Simulation summary

Task: estimate the PBE result for lacunar spinel GaMo4Se8 (remark: doubtful).
Answer: density of states within about 0.4 eV of the Fermi level 0.370 states/eV per atom

Task: estimate the PBE result for CoSiTi4 in P4/mcc, #124.
Answer: lattice constant a 6.043 Å and lattice constant c 5.021 Å

Task: estimate the PBEsol result for Li3Pb in Fm-3m.
Answer: density of states within about 0.2 eV of the Fermi level 0.317 states/eV per atom, mean Fermi velocity 8.385 10⁵ m/s, shear modulus (Hill average) 18.21 GPa, Young's modulus (Hill average) 44.71 GPa, elastic constant C11 36.63 GPa and elastic constant C12 22.72 GPa

Task: estimate the PBE+D3(BJ) result for BiSbS3 in R3m.
Answer: volume 24.5 Å³/atom